2×1-reconstructed, hydrogen-passivated silicon (001) surface under −3.0% epitaxial strain, neutral Al atom on Si's site, 2.22 nm² cell; r2SCAN+rVV10 (remark: this method missed its lab check); segregation energy from the ninth atomic layer to the top atomic layer (negative if favourable): -0.25 eV; E(layer 2) − E(layer 9), negative if favorable: -0.03 eV; segregation energy from the ninth atomic layer to the third atomic layer (between the dimer rows), negative if favorable: -0.26 eV; surface segregation energy from the 9th to the 3rd atomic layer (below a dimer row), negative if favored: 0.14 eV; ΔE_seg, 9th-to-4th-layer inter-row site, negative = favorable: -0.14 eV; segregation energy L9 → L4 (under a dimer row), negative if segregation is favoured: 0.20 eV
hydrogen-covered Si(001) with a (2×1) reconstruction, neutral Ga atom on Si's site, 2.36 nm² cell; rev-vdW-DF2//r2SCAN+rVV10 (remark: r2SCAN+rVV10 missed its lab check; a state is metallic, and so sensitive to the k-mesh); segregation energy from the ninth atomic layer to the top atomic layer (negative if favourable): 0.10 eV; E(layer 2) − E(layer 9), negative if favorable: 0.05 eV; segregation energy from the ninth atomic layer to the third atomic layer (between the dimer rows), negative if favorable: -0.14 eV; surface segregation energy from the 9th to the 3rd atomic layer (below a dimer row), negative if favored: 0.20 eV; ΔE_seg, 9th-to-4th-layer inter-row site, negative = favorable: -0.07 eV; segregation energy L9 → L4 (under a dimer row), negative if segregation is favoured: 0.15 eV